First-principles data

Compound & Symmetry & System & Method & Remark & Result \\
\hline
(0001) face of hexagonal-phase La2O3 after hydroxylation, with OH at an areal density of 10.0 nm⁻² & - & surface O atom (bonded to H and 2 La, and to Hf of the adsorbate; 0.2 Å above the adsorbate-free surface's top heavy atom) beside the adsorbed product of the step O-Hf(NEtMe)3* + H2O → O-Hf(NEtMe)2(OH)* + HNEtMe (earlier: Hf(NEtMe)4 binds at O-H and loses NEtMe as HNEtMe), adsorption density 0.83 nm⁻² & r2SCAN on r2SCAN+rVV10 geometries & one of several forms of this termination; the surface is metastable, as it has a lower form; the product may have lower forms & Bader charge of O (ground state) -1.34 e \\
rhombohedral barium metatitanate & R3m & Pd on the Ti site & r2SCAN meta-GGA & the spin is unsure & local moment on the Pd atom (charge -2, in its PAW sphere) 1.32 μB \\
OH-terminated α-cristobalite SiO2(101) with 4.9 OH nm⁻² as single silanols & - & reaction O-AlMeCl* + H2O2 → O-AlCl(OMe)* + H2O (oxidant's insertion; following O-H* + AlMe2Cl → O-AlMeCl* + CH4; the grafted Al is bonded to one O and one OH of the surface), cell area 1.63 nm² & r2SCAN+rVV10 & not checked against measurements; a higher saddle may lie on the way & activation barrier (from the adsorbed state) 1.15 eV; transition-state energy (relative to the separated reactants) 0.23 eV; reverse barrier (from the adsorbed products) 4.65 eV \\
hydroxylated (-111) face of monoclinic-phase ZrO2 bearing 4.5 bridging OH groups per square nanometer & - & surface Zr atom (bonded to 6 O, and to O of the adsorbate; 1.6 Å below the adsorbate-free surface's top heavy atom) beside intact adsorbed MeCHO, adsorption density 0.75 nm⁻² & r2SCAN ΔSCF on r2SCAN+rVV10 geometries & its lab check passed, but had no case like this; a bond of the surface opens; less sure for a transition metal in a compound & core-level Zr 3d5/2 binding-energy shift (relative to the substrate's own line) -0.05 eV; initial-state part of the Zr 3d5/2 shift (relative to the substrate's own line) -0.15 eV; final-state (screening) part of the Zr 3d5/2 shift (relative to the substrate's own line) 0.10 eV \\
Cl_O in amorphous In-Zn oxide (In:Zn = 1:1) & - & - & r2SCAN meta-GGA & a learned potential made the glass; not checked against measurements; the sites that gave a value needn't be typical; some of the neutral vacancies are shallow in r2SCAN, and may ionise in a larger cell & standard deviation over sites of the Fermi level, counted upwards from the conduction band minimum, at which the ion takes two electrons and parts into a neutral O vacancy and a distant ion (charge +1) 0.13 eV \\
zinc blende ZnS & - & Cd on the Zn site & r2SCAN meta-GGA & - & Bader charge of the Cd atom (defect charge 0) 0.92 e \\
wurtzite AlN & P63mc & Y on Al's site next to a vacancy of Al, charge -2, spin 1/2, about Cs symmetry, nucleus: N with 3 Al at 1.80 to 1.82 Å, 3.44 Å from the atom with the most spin, mean of 2 alike & r2SCAN on HSE06 geometries & in a test radical the isotropic part was over 25% off the all-electron value & isotropic ¹⁴N hyperfine coupling a 2.20 MHz; axial ¹⁴N hyperfine coupling b (A∥ = a + 2b) 1.22 MHz \\
wurtzite-phase AlN (0001) layer between two grounded Ru (0001) contacts & - & 8 cation planes thick, hcp Ru strained to fit the film, abrupt single-domain model, with 1/3 N added for each outermost cation at its top interface, polarized away from the top interface & HSE06 band edges on the r2SCAN+rVV10 line-up & this method missed its lab check & electron barrier (interface that the polarization points away from) 2.60 eV; electron barrier (interface that the polarization points toward) 3.30 eV; hole barrier (interface that the polarization points away from) 3.09 eV; hole barrier (interface that the polarization points toward) 2.40 eV \\